Computed values

YF3 (yttrium fluoride) [P-3m1], (10-10)-oriented surface, 17.0 Å film / PBE0@PBE / calculated minimum vertical band gap: 10.23 eV
Ba3LaAs2 (barium lanthanum arsenide) [Immm] / r2SCAN / ΔHf: -1.04 eV atom⁻¹
CdBiO2Cl [P21/m] / PBE+D3(BJ) / average spacing between adjacent layers: 5.985 Å
CrB (chromium boride) [Cmcm] / AM05 / DOS within ~0.4 eV of EF: 0.703 states/eV per atom
MgNi4O5 [R-3m] / PBE / DOS within ~0.4 eV of EF: 0.362 states/eV per atom / spin polarisation near the Fermi level: -6.16 % / largest on-site spin moment: 1.514 μB
Sn2CGe (11-20) [R3m], 7.8 Å film / PBEsol / ⟨dNN⟩: 2.276 Å / film thickness t from the outermost nuclear positions: 7.342 Å / shortest nearest-neighbor distance: 2.116 Å
W3GeSi5 (010) [Fmm2], 20.5 Å film / optB86b-vdW / calculated energy gap: 0.00 eV
Sc2InAlN4 [R-3m], neutral Sc vacancy, 32-atom cell, from the pure elements / PBEsol / E_f: 9.00 eV
β1-NiZn [P4/mmm], Fe substituting for Ni, 25% Fe / PBEsol / lattice parameter a: 2.628 Å / lattice parameter c: 3.378 Å / average distance from the dopant site to its 12 nearest neighbors: 2.550 Å / ΔV_atom/V_atom: 1.496 %
HfOS (001) [P213], 8.4 Å film / HSE06@PBE / calculated minimum vertical band gap: 3.535 eV
WSiO4 [I-4m2], Sb atom occupying a W lattice site (Sb_W), 1 in 4 / LDA / net spin magnetisation per cell: 1 μB / largest on-site spin moment: 0.666 μB
Ta4C3Si [P63/mmc], As atom occupying a Si lattice site (As_Si), 25% As / r2SCAN / DOS within ~0.4 eV of EF: 0.336 states/eV per atom
HfTiSi4 (hafnium titanium silicide) [F222], neutral interstitial O atom (O_i), 36-atom cell, from the pure elements / r2SCAN (remark: doubtful: it includes the strain energy of another functional's geometry) / E_f: -1.32 eV
IrNiSi2 (iridium nickel silicide) [Pmc21], (010)-oriented surface, 6.0 Å film / r2SCAN / DOS within ~0.2 eV of EF: 0.590 states/eV per atom
InGaPAs (11-20) [P3m1], 4.1 Å film / PBEsol / VBM depth below vacuum: 5.58 eV
K2PtSi2 [P-3m1], (11-20) surface, 5.7 Å film / r2SCAN / VBM depth below vacuum: 2.99 eV